Calculated properties

* intermetallic Ta4VFe in No. 12: r2SCAN meta-GGA (remark: doubtful) mean V-site bond distance (CN = 8) 2.711 Å
* vanadium molybdenum manganese silicide (VMo2Mn6Si3) in No. 12: r2SCAN meta-GGA mean V-site bond distance (CN = 8) 2.461 Å